compound  case  functional  remark  result
a-HfO2 (6.7 OH/nm²)  reaction C8H11O3Si* + H2O → C8H12O3Si + OH* at a full inhibitor layer of trimethoxy(phenyl)silane (bound by SiPh(OMe)3 + H* → SiC8H11O2* + CH4O; 2.5 per nm²), 1.19 nm² supercell, gas pressure 10 Pa  transition-state theory on optB88-vdW//r²SCAN+rVV10  r2SCAN+rVV10 missed its lab check on layers' densities and losses; a higher saddle may lie on the way; an unconfirmed saddle; one patch of a glass that a learned potential made; with estimated vibrations  Arrhenius E_a of the reaction from the adsorbed state at 250 °C 1.05 eV; base-10 logarithm of the unimolecular rate constant from the adsorbed state in s⁻¹ at 250 °C 5.2; log10 of the fraction of impinging molecules that react at 250 °C -8.4
(101)-oriented α-cristobalite SiO2 capped with 4.9 OCH3 per nm² of surface  reaction OMe* + MoCl5 → Cl* + MoCl4(OMe), 1.63 nm² supercell, gas pressure 10 Pa  transition-state theory on optB88-vdW//r²SCAN+rVV10  r2SCAN+rVV10 missed its lab check on sticking probabilities; an approximate top, which may be no true saddle; with estimated vibrations  log10(r_net / s⁻¹) per site at 150 °C, competing reactions neglected -7.4; log10(r_net / s⁻¹) per site at 250 °C, competing reactions neglected -6.5; log10(r_net / s⁻¹) per site at 350 °C, competing reactions neglected -5.8; log10(r_net / s⁻¹) per site at 450 °C, competing reactions neglected -5.2
TiN (100), bare  reaction Ru(cymene)(chd) → Ru(cymene)* + chd* (Ru(cymene)(chd) = (1,3-cyclohexadiene)(p-cymene)ruthenium) at a full inhibitor layer of aniline (bound by aniline → C6H6N* + ½ H2; 4.5 per nm²), less one molecule per cell,, 1.78 nm² supercell, gas pressure 10 Pa  transition-state theory on rev-vdW-DF2//r²SCAN+rVV10  not checked against measurements; a structure isn't fully relaxed; from a constrained structure, not a true saddle; its electronic state is in doubt; the inhibitors move aside, over an unknown barrier; with estimated vibrations  base-10 logarithm of the unimolecular rate constant from the adsorbed state in s⁻¹ at 250 °C -42.6